RPBE//rev-vdW-DF2 gives SiBr₂Cl* → SiBr₂* + Cl* on C49 TiSi₂(021) (Si-terminated, a < c < b setting) (remark: not checked against measurements) a reaction energy relative to isolated adsorbed species, without coadsorbate interactions of -0.54 eV.

DFT (r2SCAN) gives Ti at the Ga position in monoclinic Ga₂O₃ (charge +1, on the Ga site with 6 O at 1.94 to 2.08 Å, atom: O with 2 Ga at 1.87 to 2.03 Å and 1 Ti at 1.88 Å, 1.9 Å from the defect) a ground-state Bader charge of O of -1.23 e and a Δq_Bader(O) relative to the pristine bulk of 0.07 e.

PBE0-D3(BJ) on r2SCAN+rVV10 geometries predicts that the reaction Si-H + H2O → Si-OH + H2 of one molecule with one Si-H bond in hydrogenated amorphous silicon carbonitride (SiCN:H) with 39% H (modelled as Si36N22C28H54) (at one 1.49 Å bond picked as typical, with the attacked Si bonded to 1 H, 1 N and 2 C, and the leaving H to 1 Si) (remark: barely checked against measurements; the glass is a bond-switching model; probably about 0.2 eV too low, to judge by coupled cluster on molecules) has a transition-state energy relative to the gas-phase molecule and pristine glass of 1.55 eV and a ΔE‡ relative to the molecule's lowest minimum beside the bond of 2.19 eV.

PBE0-D3(BJ)//ωB97X-D3(BJ) gives gaseous AuMe2 (name: dimethylgold) (remark: not checked against measurements) a vertical IP of 8.38 eV, an adiabatic ionization energy (AIE) of 7.40 eV, a vertical electron affinity EA_v of 1.59 eV, an electron affinity (adiabatic) of 2.55 eV and a first VDE of the corresponding monoanion of 3.20 eV.